BaMnSn in P4/nmm was studied in DFT (r2SCAN), where its net magnetic moment μ equals 0.00 μB per atom.

Within DFT (r2SCAN), Sr2OTe in P4/nmm is found to have a calculated band-gap energy of 2.37 eV.

Hf$_4$C$_3$N in Cmmm was studied in MACE-MPA-0 (machine-learned potential), where its Hill-averaged shear modulus G$_H$ equals 206.9 GPa, its E$_{Hill}$ equals 502.9 GPa, its VRH Poisson's ratio equals 0.215, its aggregate compressional wave velocity V$_P$ equals 6.638 km/s, its polycrystalline transverse sound velocity equals 3.999 km/s and its Debye temperature from elastic constants equals 571.0 K.

CsMgAuS$_2$ in Cmme was studied in DFT (r2SCAN), where its ΔH$_f$ equals -1.24 eV/atom.

Cd$_4$Zn$_2$Se$_2$Te$_3$S in P1 (+1% biaxial strain parallel to (100)) was studied in DFT (r2SCAN), where its volume per atom equals 29.3 Å3/atom.

Within hybrid DFT (HSE06), Ba$_3$Ca$_2$SnS$_6$ in C2 (remark: doubtful: it includes the strain energy of another functional's geometry) is found to have a ΔH$_f$ of -1.94 eV/atom.

PdNiAuIn in Pmmm (-2% biaxial strain parallel to (001)) was studied in AM05 (remark: doubtful), where its average band velocity magnitude at E$_F$ equals 4.216 10⁵ m/s.

Within SevenNet-0 (machine-learned potential), Cu$_2$ZnIn$_2$Se$_5$ in Cm is found to have a Hill-averaged shear modulus G$_H$ of 15.77 GPa, an E$_{Hill}$ of 42.78 GPa, a highest Gamma-point phonon wavenumber of the calculated cell of 204.3 cm^-1, a VRH Poisson's ratio of 0.356, an aggregate compressional wave velocity V$_P$ of 3.616 km/s and a polycrystalline transverse sound velocity of 1.710 km/s.

Within DFT (r2SCAN), InGa$_5$P$_3$Sb$_3$ in P3m1 (-1% biaxial strain parallel to (11$\bar{2}$0)) is found to have a lowest q = 0 optical phonon frequency ν$_{opt}$ (minus sign if imaginary) of 26.78 cm^-1.

Within DFT (r2SCAN), Au$_2$AgCu in Cmmm is found to have a volume per atom of 16.1 Å3/atom.

ordered Sc$_{0.5}$Al$_{0.5}$N in Pmmm was studied in PET-OMAD-S (machine-learned potential) (remark: without LO-TO splitting), where its top zone-centre optical mode equals 742 cm^-1.

Within r2SCAN0, iron(III) tantalate in I$\bar{4}$m2 (-1.2% biaxial strain parallel to (001)) is found to have a largest local magnetic moment (spin contribution) of 4.247 μB. Measurements on unstrained FeTaO4 (P42/mnm) find an ordered moment of 2.96 μB (for Fe, 77 K).

Within DFT (r2SCAN), Sr$_2$ZnO$_3$ in Pnma is found to have a largest O–ligand distance in the first coordination shell of 2.015 Å.

CuZn$_2$GaTe$_4$ in I$\bar{4}$2m (+1.6% biaxial strain parallel to (100)) was studied in MACE-MPA-0 (machine-learned potential) (remark: without LO-TO splitting), where its top zone-centre optical mode equals 182 cm^-1.

Within MS1, barium zirconium sulfide in R$\bar{3}$c is found to have an electron effective mass m* of 0.37 mₑ.

magnesium germanium nitride in P6$_3$/mmc was studied in hybrid DFT (HSE06), where its volume per atom equals 13.9 Å3/atom.